Formula & Case & Theory & Remark & Core-level C 1s binding-energy shift (relative to C bonded to 3 H and C in gaseous W(NtBu)2(NMe2)2, after adding the adsorbate-free surface's work function) [eV] & Final-state (screening) part of the C 1s shift (relative to C bonded to 3 H and C in gaseous W(NtBu)2(NMe2)2, after adding the adsorbate-free surface's work function) [eV] \\
\hline
bare Ru(0001) & C atom (in C10H24N3W; bonded to 3 H and C; one of 6 alike) of reacted W(NtBu)2(NMe2)2 (split into C10H24N3W (on Ru) and C2H6N (on Ru)), coverage 0.63 per nm² & r2SCAN ΔSCF on r2SCAN+rVV10 geometries & not checked against measurements; other products may be lower; a charge-transfer final state, so the main line may lie higher & 0.26 & -1.54 \\